| formula | system | method | remark | E$_{form}$, charge state -1 [eV] |
|---|---|---|---|---|
| amorphous gallium zinc oxide (Ga:Zn = 5:1 in atomic ratio) with interstitial fluorine | at a site where it rests at charge -1 as a fluoride ion, with F bonded to Ga at 2.09 Å, Ga at 2.10 Å, Ga at 2.23 Å, Ga at 2.30 Å, Fermi level at the conduction band minimum, against ½F2 | DD-PBE0 | a learned potential made the glass; not checked against measurements; one site in one model | -4.14 |